Computed values

thermal ALD of Mo5Si3 on Si-terminated Mo5Si3(110) from Mo(N(CH3)2)4, then SiCl4, then H2 (doses: 10 Pa for 2 s then 100 Pa for 10 s then 100 Pa for 10 s, with 5 s purges) was studied in a mean-field microkinetic model on r²SCAN+rVV10//rev-vdW-DF2 (worse than guessing on published processes) (remark: this model missed its lab check; growth from the precursor alone may be false; the model has no sink for the precursor's carbon, so any that stays limits growth; no growth of Mo5Si3, with solid Si3N4 favoured; that may be false, as this functional puts deposition too far uphill), where its net Mo growth per cycle at 100 °C equals 0.00 atoms/nm² and its net Si growth per cycle at 100 °C equals 0.00 atoms/nm².

Within a mean-field microkinetic model on RPBE//rev-vdW-DF2 (worse than guessing on published processes), thermal atomic layer deposition of MoSi2 from Mo(PF3)6 followed by Si2H6 on the Mo/Si-terminated (110) surface of tetragonal MoSi2 (doses: 10 Pa for 2 s then 100 Pa for 10 s, with 5 s purges) (remark: this model missed its lab check; no growth of MoSi2; that may be false, as this functional puts deposition too far uphill) is found to have a net Mo growth per cycle at 400 °C of 0.00 atoms/nm² and a net Si growth per cycle at 400 °C of 0.00 atoms/nm².

Within a mean-field microkinetic model on rev-vdW-DF2 (worse than guessing on published processes), thermal ALD of Mo on Mo(110) from MoCp2Cl2, then HI, then H2 (doses: 10 Pa for 2 s then 100 Pa for 10 s then 100 Pa for 10 s, with 5 s purges) (remark: this model missed its lab check; the precursor already loosens a ligand as it lands; the model has no sink for the precursor's carbon, so any that stays limits growth; no growth of Mo, with solid MoC favoured; that may be false, as this functional puts deposition too far uphill) is found to have a net Mo growth per cycle at 100 °C of 0.00 atoms/nm², a net Mo growth per cycle at 200 °C of 0.00 atoms/nm², a net Mo growth per cycle at 300 °C of 0.00 atoms/nm² and a net Mo growth per cycle at 400 °C of 0.0080 atoms/nm².